Computed values

AlIrRuTi, slab cut parallel to the (110) plane, thickness ~11 Å, Ga replacing the outermost Al atoms / HSE06 / calculated energy gap 0.00 eV
Te₃Zr, neutral tellurium vacancy (V_Te) (next to 4 Zr) in a sheet, supercell of 32 atoms / PBEsol (remark: doubtful) / E_vac − EF 4.84 eV